DFT results

formula & symmetry & theory & result \\
\hline
orthorhombic Nb₂TaSe₅ & No. 63 & r2SCAN+rVV10 & average volume per atom 21.2 Å³ per atom \\
monoclinic NiLu₂O₅ & No. 14 & r2SCAN+U & average volume per atom 10.8 Å³ per atom \\
rhombohedral Nb₅N₄ & No. 166 & r²SCAN & formation energy from the elements -1.09 eV atom⁻¹ \\
SrNbVO6 & C2 & r²SCAN & ρ_calc 4.07 g/cc; E_hull (compound itself excluded from the hull) 22 meV per atom; cohesion energy 6.29 eV atom⁻¹ \\